At the PBEsol level, the band of the Ga-O stretch of OH bonded to Ga (the higher in wavenumber of 2 such; one mode per cell) at the reacting site before the step O-H* + SiMe3(NMe2) → O-SiMe3* + HNMe2 on amorphous InGaZnO₄ with 6.9 OH/nm² (computational cell 1.2 nm² in area) (remark: one small patch, and a learned potential made the glass) shows an average length of the stretching bonds of 1.786 angstrom.

According to LC-ωPBE-D3(BJ)/SMD//B3LYP-D4, Ta-O bond breaking by OH⁻(aq) in Ta₂O₅ modeled as a TaO(OH)₂-OTaO(OH)₂ cluster (with 3 extra water molecules treated explicitly, 1 mol L⁻¹ etchant, via hydrolysis) (remark: this method missed its lab check; the metal has fewer neighbors than in many solids, so may react far more easily than its film; the metal may hold too few waters; ωB97M-V's barriers on metals are below measured ones; forms with a further bridge, which can be much lower, were left out) has a Δ‡G at 25 °C (greatest increase from the reactants or any preceding local minimum) of 52.8 kJ mol⁻¹ and a base-10 logarithm of the per-bond Eyring rate in s⁻¹ at 25 °C and an etchant concentration of 1 mol L⁻¹ of 3.5.

At the HSE06-D3(BJ)//r2SCAN+rVV10 with a ωB97M-V cluster correction level, the reaction O-H* + AsCl3 → O-AsCl2* + HCl (first ligand exchange) on α-cristobalite SiO₂(101) slab with 4.9 single Si–OH groups per square nanometer of surface (simulation box cross-sectional area: 1.63 nm2) (remark: r2SCAN+rVV10 missed its lab check on barriers) shows an energy barrier relative to the adsorbed reactants of 0.99 eV, an E(TS) − E(separated reactants) of 0.36 eV, a reverse activation energy relative to the adsorbed products of 0.65 eV and an overall ΔE‡ including the desorption step (greatest rise from any state to any that follows it) of 0.99 eV.

At the PBEsol + non-self-consistent spin-orbit coupling on rescaled r2SCAN geometries level, a free-standing 3.02 nm thick (0001) film of MoP (P-6m2) (19 atomic layers, both faces Mo-terminated, with 5.5 H atoms/nm² adsorbed in an ordered layer on the top face, 300 K, current along [11-20]) (remark: not checked against measurements) shows a ballistic conductance per unit width G/W of 20.8 G₀/nm, an area-normalized ballistic conductance of 0.537 ×10¹⁵ S/m², a ballistic conductance per unit area relative to bulk of 0.855, a (σ/τ)/(σ/τ)_bulk at equal constant τ of 0.542 and a ballistic conductance relative to the clean film along the same crystal direction of 0.871.

According to r2SCAN+rVV10, a ferroelectric o-phase (Pca21) ZrO₂ (111) layer between two grounded Co (0001) contacts (6 cation layers thick, hcp Co strained to match the film, abrupt interfaces, single domain, polarization relative to cubic fluorite) (remark: not checked against measurements; an electrode reconstructed) has a normal component of the zero-field polarization for the geometry of the film's central layers, measured from centrosymmetric cubic fluorite of 32.1 μC/cm2, an electric flux density D at mid-thickness of the film of 32.2 μC/cm2 and an out-of-plane strain at the film center relative to bulk with the same in-plane lattice parameters of 0.0 %.

According to B3LYP-D4/C-PCM, the second intermediate in the aqueous cleavage of the Ge-Ge bond of Ge(GeH3)(OH)F-GeH3 (a cluster model of germanium) by F⁻ (3 further explicit waters, etchant at 1 mol/L, associative path; at this point: with the bond broken and a new group on the center) has a Ge–Ge_LG distance (LG: leaving group) of 4.387 angstrom.

According to HSE06, the complex formed by a niobium-for-hafnium substitution and an oxygen vacancy in monoclinic hafnium(IV) oxide (P2₁/c) (charge +2, spin 1/2, on the O site with 3 Hf at a mean 2.08 Å, about C1 symmetry, nucleus: Hf with 7 O at 2.04 to 2.27 Å, 3.42 Å from the atom with the most spin) (remark: hardly checked against measurements for such a metal; the isotropic part lacks core polarization) has a principal component of A(¹⁷⁷Hf) with the smallest absolute value of 10.7 MHz, a ¹⁷⁷Hf HFC principal value A_ii (second largest in magnitude) of 11.2 MHz and a principal component of A(¹⁷⁷Hf) with the largest absolute value of 12.3 MHz.

At the HSE06 level, a normal Si-Si bond with an extra F atom near the interface of SiO₂ on the (001) face of Si₀.₇₅Ge₀.₂₅ strained to Si (depth in Si₀.₇₅Ge₀.₂₅ = 1.5 Å, relative to interface 1) (remark: one site in one model; the passivant doesn't stay bonded at the defect; the defect moves or rebonds away from this site; its depth differs with its charge; not checked against measurements) shows an energy required to remove the F atom to a free neutral atom at fixed defect charge 0 of 4.32 eV, a binding energy relative to an isolated F atom with the Fermi level at midgap of Si₀.₇₅Ge₀.₂₅ (positive = bound) of 4.32 eV and a fluorine binding energy referenced to the isolated atom in the n-type limit (Fermi energy at the CBM of Si₀.₇₅Ge₀.₂₅, positive if favorable) of 4.54 eV.

At the r²SCAN level, an O atom (bonded to 3 In; 3.57 Å from the defect) at interstitial H (charge -1; as H on metal; nearest metals In at 1.8 Å, In at 2.8 Å, Zn at 2.9 Å, Ga at 3.2 Å and In at 3.2 Å) in non-crystalline In–Ga–Zn oxide with [In]:[Ga]:[Zn] = 10:1:1 (remark: not checked against measurements; a learned potential made the glass; usually not the lowest form at this charge; includes a lasting rearrangement of the glass; without the cell's charged background, about 0.2 eV higher per unit of positive charge; with the core hole its sign may differ) shows an initial-state chemical shift of the O 1s binding energy from its mean in the defect-free film of -0.11 eV and a defect-induced initial-state shift in the O 1s binding energy of the same atom of 0.31 eV.

According to PBE0-D3(BJ)/SMD//B3LYP-D4 with no outer waters, the aqueous conversion of [Co(C2H4NO2)3]⁻ (octahedral, quartet, ligand bound by 3 amine N and 3 carboxyl O) to [Co(C2H4NO2)3(H2O)]⁻ (octahedral, quartet, ligand bound by 3 amine N and 2 carboxyl O) (balanced by liquid water; ligand, in any protonation state: glycinate) (remark: not checked against measurements) has a standard free energy change ΔG° at 25 °C of 25.6 kJ mol⁻¹.

According to RPBE, grain-boundary diffusion of C in the fcc Cu Σ5 (001) twist boundary (remark: the same calculation in r2SCAN missed its lab check; may depend on the cell's width) has an interstitial C migration energy along [1̄30] of 0.60 eV.

According to RPBE ΔSCF on r2SCAN+rVV10 geometries, an F atom (bonded to 3 Ta of the surface; one of 2 alike) of reacted MoF6 (split into F4Mo (on Ta) and 2 × F (on Ta)) on bare Ta(110) surface (surface concentration Γ = 0.81 nm⁻²) (remark: not checked against measurements; other products may be lower) has a F 1s binding energy shift relative to F bonded to Mo in gas-phase MoF₆ (work function of the adsorbate-free surface added) of -2.98 eV.